Simulation summary

Cd2Sn2Sb3P (C2, monoclinic), (110) surface plane by DFT (r2SCAN) → surface energy per unit area 0.49 J/m²
orthorhombic Ag8SiS6, (010) surface plane by DFT (r2SCAN) (remark: perhaps lowered by a distortion) → surface energy per unit area 0.32 J/m²
melilite-type Ba2MgGe2O7, (101) surface plane by DFT (r2SCAN) → surface energy per unit area 0.87 J/m²
ThRhGa (P-62m), (21-30) surface by DFT (r2SCAN) → surface energy per unit area 1.44 J/m²
Ca5Ir6O18 (Im-3, cubic), (111) surface plane by DFT (r2SCAN) (remark: perhaps lowered by a distortion) → surface energy per unit area 0.86 J/m²
Ag3Te2S (Cmcm, orthorhombic), (132) surface plane by r2SCAN+rVV10 → surface energy per unit area 0.41 J/m²
Ti5Si4 (P4_12_12, tetragonal), (302) surface plane by DFT (r2SCAN) → surface energy per unit area 2.14 J/m²
NbPd6Au (P4/mmm), (113) surface by DFT (r2SCAN) → surface energy per unit area 1.71 J/m²